{"formula": "BaLa2VN4 (barium lanthanum vanadium nitride)", "sg": "Cmcm, orthorhombic", "xc": "r²SCAN", "absolute value of eQV_zz/h at the lanthanum nucleus [MHz]": 17.5, "La NQR frequency ν_NQR (highest line) [MHz]": 3.47, "V_zz(V) [×10²¹ V/m²]": -5.23, "quadrupole asymmetry parameter for vanadium": 0.68, "absolute value of eQV_zz/h at the vanadium nucleus [MHz]": 6.57, "V NQR frequency ν_NQR (highest line) [MHz]": 1.34}